Calculated properties

| Crystal | Symmetry | Method | Result |
|---|---|---|---|
| K₂Rh₃S₄ | Fmmm | r²SCAN | m_h* along a 1.4 m₀; effective mass of holes in the b direction 1.4 m₀ |
| Ge₂NaO₆Y | C2/c | r²SCAN | hole effective mass along a direction 20° from [10−1] 4.9 m₀; effective mass of holes in the b direction 6.5 m₀; hole effective mass along a direction 14° from [101] 21 m₀ |
| Ce₆S₁₄Si₂Ti | P3 | r²SCAN | m_h* (ab plane) 14 m₀; c-axis hole mass m_h,c 5.2 m₀ |
| MgO₃Pb | R3c | r²SCAN | m_h* (ab plane) 2.8 m₀; c-axis hole mass m_h,c 3.3 m₀ |
| C₁₈H₁₂N₂O₂Pt | P2₁/c | r2SCAN+rVV10 | effective mass of holes in the b direction 1.5 m₀ |
| C18H20O4 | P-1 | r2SCAN+rVV10 | hole mass 2° off the a-axis 2.0 m₀; hole effective mass m_h* at 21° from [010] 7.1 m₀; hole eff. mass (19° from ab-plane normal) 15 m₀ |
| LaSbO₄ (lanthanum orthoantimonate) | P2₁/c | r²SCAN | m_h at 19° to the (100) plane normal 2.0 m₀; effective mass of holes in the b direction 2.4 m₀; hole effective mass at 19° from the c axis 3.7 m₀ |
| Ce₂CrRb₃S₆ | C2/m | r2SCAN+rVV10 | effective mass of holes in the b direction 32 m₀; m_h* along a 33 m₀ |
| H₅K₃Zn | I4/mcm | r²SCAN | m_h* (ab plane) 3.5 m₀; c-axis hole mass m_h,c 1.6 m₀ |
| Rb2GdGaSi4O12 | C2/c | r²SCAN | effective mass of holes in the b direction 5.9 m₀ |
| Br₈SnSr₃ | C222 | r2SCAN+rVV10 | c-axis hole mass m_h,c 1.2 m₀; m_h* along a 2.0 m₀ |
| Gd2GeWO8 | I-4 | r²SCAN | m_h* (ab plane) 3.8 m₀; c-axis hole mass m_h,c 12 m₀ |
| BClH₅N | Cmc2₁ | r2SCAN+rVV10 | c-axis hole mass m_h,c 1.4 m₀; m_h* along a 1.4 m₀; effective mass of holes in the b direction 16 m₀ |
| Cu7V6O19 | P-1 | r2SCAN+U | hole effective mass along a direction 6° from [111] 5.2 m₀; hole effective mass along a direction 25° from [01−1] 14 m₀; hole mass 21° off the a-axis 15 m₀ |
| Ba₂Te₅ZnZr | Cmc2₁ | r2SCAN+rVV10 | m_h* along a 0.78 m₀; c-axis hole mass m_h,c 0.89 m₀; effective mass of holes in the b direction 0.91 m₀ |
| CuMgO₈Se₂ | P2₁/c | r²SCAN | hole mass 5° off the a-axis 3.9 m₀; effective mass of holes in the b direction 5.0 m₀; hole eff. mass (5° from ab-plane normal) 11 m₀ |
| AuIn₂O₈Pu | C2/m | r²SCAN | effective mass of holes in the b direction 1.4 m₀; m_h at 3° to the (100) plane normal 10 m₀; hole effective mass at 3° from the c axis 38 m₀ |
| ITbTe | Pmmn | r2SCAN+rVV10 | m_h* along a 0.27 m₀; effective mass of holes in the b direction 0.57 m₀; c-axis hole mass m_h,c 38 m₀ |
| C₉H₁₂BNO₄ | P2₁ | r2SCAN+rVV10 | m_h* along a 1.5 m₀; effective mass of holes in the b direction 3.8 m₀ |
| BaIn₂Te₄ | Cccm | r2SCAN+rVV10 | effective mass of holes in the b direction 0.65 m₀; m_h* along a 0.87 m₀; c-axis hole mass m_h,c 1.1 m₀ |
| Br₂Pr | R3m | r2SCAN+rVV10 | m_h* (ab plane) 0.51 m₀; c-axis hole mass m_h,c 1.1 m₀ |
| AgCaGe₂O₆ | C2/c | r²SCAN | effective mass of holes in the b direction 9.4 m₀; m_h at 2° to the (100) plane normal 12 m₀; hole effective mass at 2° from the c axis 23 m₀ |
| Na2TlCrF8 | Cmmm | r2SCAN+U | m_h* along a 23 m₀; effective mass of holes in the b direction 36 m₀ |
| BiFeMg₂O₆ | R3 | r2SCAN+U | m_h* (ab plane) 4.0 m₀; c-axis hole mass m_h,c 3.0 m₀ |